SOGGA gives Ru4Rh2NiAl7 (C2/m) (at 12 GPa) a density of states within about 0.4 eV of the Fermi level of 0.316 states/eV per atom.
AK13 gives orthorhombic Al4 Cu4 S1 Se7 (Imm2, No. 44) an electron effective mass of 0.28 m_e.
PBEsol+DMFT predicts that FeAl12 (Im-3) has a largest lasting moment of a d shell in the paramagnet of 0.161 μB, a largest instantaneous moment of a d shell of 1.734 μB and a mass enhancement of the quasiparticles of 1.100.
DFT-r2SCAN gives rhombohedral C5 Hf2 W1 Zr2 (R-3m, No. 166) a volume of 12.2 Å³/atom.
MACE-MPA-0+D3(BJ) (machine-learned potential) predicts that orthorhombic Bi1 Cs3 O4 (Imm2, No. 44) has a lowest optical phonon at the zone centre (negative if imaginary) of -46.49 cm⁻¹.
DFT-HSE06 gives rhombohedral Pb4 Se5 Sn1 (R-3m, No. 166) a lattice constant a of 4.337 Å, a lattice constant c of 53.19 Å, a density of 7.718 g/cm³, a mean distance to the nearest neighbour of 3.061 Å, a shortest distance from Sn to its first shell of neighbours of 3.022 Å and a longest distance from Sn to its first shell of neighbours of 3.022 Å.
HSEsol predicts that rhombohedral Co1 O3 Sn1 (R-3, No. 148) (uniaxially strained by -3% along [0001]) has a magnetic moment of 0.60 μB/atom.
DFT-HSE06 predicts that tetragonal Fe1 Nb1 O6 Sr2 (I4/m, No. 87) (remark: not the ground state; doubtful: the run may have ended in a false, metastable or unconverged electronic or spin state) has a largest spin moment on one atom of 0.939 μB.